Computed values

KZnP (P63/mmc), (11-20)-oriented surface, 4.0 Å thin film
functional: rVV10
ionisation energy: 3.28 eV

YScCS (R3m), (11-20)-oriented surface, 5.3 Å thin film
functional: GGA-PBEsol
ionisation energy: 3.28 eV

BiSbTe3 (R3m), 2D sheet, 2-layer
functional: rev-vdW-DF2
remark: doubtful
ionisation energy: 5.13 eV

ordered AgIn0.5Ga0.5Te2 (I-42m), (100)-oriented surface, 9.4 Å thin film
functional: r2SCAN+D3(BJ)-ATM
ionisation energy: 4.91 eV

ScAg2InO4 (P-3m1), (11-20)-oriented surface, 8.1 Å thin film
functional: HSE
ionisation energy: 5.62 eV

MgSnN2 (magnesium tin nitride) (I-42d), (110)-oriented surface, 6.8 Å thin film
functional: GGA-PBEsol
ionisation energy: 5.20 eV

ordered SnS0.25Se1.75 (Cm), 2D sheet, 1L
functional: HSE03
remark: doubtful
ionisation energy: 6.43 eV

CsInBr3 (P-1), (001)-oriented surface, 8.7 Å thin film
functional: sX-LDA
ionisation energy: 6.31 eV

Cs2TlSb (P21/m), (010)-oriented surface, 7.1 Å thin film
functional: r²SCAN
ionisation energy: 2.29 eV

NaTl2CrCl6 (P-3m1), (10-10) surface, 11.9 Å film
functional: HSE
ionisation energy: 7.43 eV

InGa2B2P5 (R3m), (11-20)-oriented surface, 7.3 Å thin film
functional: GGA-PBEsol
ionisation energy: 5.15 eV

Hg4TeSO8 (P2), 2D sheet, 1L
functional: HSE06@PBE
ionisation energy: 7.97 eV

ordered Cd0.25Hg0.25Zn0.5Te (Cm), (010)-oriented surface, 6.6 Å thin film
functional: HSE12
ionisation energy: 5.96 eV

HfZr3S8, Te substituting for S (next to 3 Zr) in a sheet, 1 in 24
functional: N12-SX
ionisation energy: 6.70 eV

YTlGeBr6, (11-20)-oriented film, ~14 Å thick, indexed on the ordered crystal's axes, outermost Br replaced by Cl
functional: HSE
ionisation energy: 6.84 eV

RbAg3Se2 (C2/m), (100)-oriented surface, 15.0 Å thin film
functional: SCAN+rVV10
ionisation energy: 4.07 eV

BiAlO3 (Pnma), (100)-oriented surface, 10.8 Å thin film
functional: GGA-PBEsol
ionisation energy: 5.69 eV

AgCuIn2Te4 (I-42m), (100)-oriented surface, 15.8 Å thin film
functional: r²SCAN
ionisation energy: 5.30 eV

MgZn2O3 (C2221), (110)-oriented surface, 8.6 Å thin film
functional: HSE
ionisation energy: 7.01 eV

Li2RaSiS4 (I-42m), (100) surface, 9.9 Å film
functional: N12
ionisation energy: 5.62 eV

BaCa3Ge2 (Pmc21), (110) surface, 8.6 Å film
functional: rev-vdW-DF2
ionisation energy: 2.61 eV

ordered Cd0.8Hg0.2S0.2Se0.8 (Imm2), (100)-oriented surface, 8.6 Å thin film
functional: BLYP
ionisation energy: 5.47 eV

ordered MgS0.8Se0.2 (I4/mmm), (100)-oriented surface, 3.7 Å thin film
functional: DFT-LDA
ionisation energy: 5.19 eV

Cs2AgVS4 (Fddd), (010) surface, 10.5 Å film
functional: DFT-LDA
ionisation energy: 4.49 eV

GaVO4 (gallium vanadate) (Cmcm), (110)-oriented surface, 4.6 Å thin film
functional: GGA-PBEsol
ionisation energy: 8.35 eV

WSTe (Pm), 2D sheet, 1L
functional: sX-LDA
ionisation energy: 5.39 eV

LaInOSe2 (Aem2), (110)-oriented surface, 10.6 Å thin film
functional: HSE
ionisation energy: 6.03 eV

ordered Cd0.25Zn0.75S0.75Se0.25 (Cm), (010)-oriented surface, 3.9 Å thin film
functional: r²SCAN
ionisation energy: 6.44 eV

Ge2PtS2Te2, 2D sheet
functional: r²SCAN
ionisation energy: 6.09 eV

BaAl2S4 (I422), (100) surface, 3.8 Å film
functional: r2SCAN+D4
ionisation energy: 6.09 eV

PtTe2 (C2/m), sheet, 1 layer
functional: r2SCAN+D3(BJ)
ionisation energy: 4.88 eV

YTlSeTe (P-6m2), (11-20) surface, 4.2 Å film
functional: HSE
ionisation energy: 5.86 eV